Computed values

Ca4Ag2InGa (space group R-3m), (11-20) surface, 10.4 Å film by DFT (LDA) → electronic density of states near the Fermi level (within about 0.2 eV) 0.758 states/eV per atom
MgCN2 (space group P63/mmc) by DFT-HSE06 → calculated bandgap energy 5.04 eV
monoclinic GaIn5As5Sb (space group Cm), neutral Li interstitial (Li_i), 36-atom supercell by DFT-HSE06 → calculated widest DOS gap near the Fermi level E_F 0.347 eV, calculated energy of the lowest unoccupied state relative to the highest occupied state 0.000 eV
pseudobrookite magnesium dititanate, Pt-on-Mg substitution (Pt_Mg), 1 out of 6 by DFT-r2SCAN → length of lattice vector a 3.729 Å, unit-cell parameter b 9.811 Å, cell length c 10.08 Å, mean dopant–neighbour distance over the 6 closest atoms 2.238 Å, change in average atomic volume 1.549 %
trigonal Al4In2P3Sb3 (space group P3m1), Si-on-Al substitution (Si_Al) (site 2 of 4), doped with 6.25% silicon by DFT-r2SCAN → length of lattice vector a 4.218 Å, cell length c 20.62 Å, mean dopant–neighbour distance over the 4 closest atoms 2.520 Å, change in average atomic volume -0.101 %
trigonal Al6Cu3Ru (space group P3m1) by DFT (LDA) → electronic density of states near the Fermi level (within about 0.4 eV) 0.219 states/eV per atom
tetragonal MnSrSi (space group P4/nmm) by DFT (LDA) → electronic density of states near the Fermi level (within about 0.2 eV) 0.772 states/eV per atom, near-E_F spin polarization -12.99 %, maximum local spin moment 1.872 Bohr magnetons
tetragonal Ir5Ti4Sc (space group P4/mmm) by DFT-HSE06 (remark: doubtful: it includes the strain energy of another functional's geometry) → formation energy from the elements -1.05 eV per atom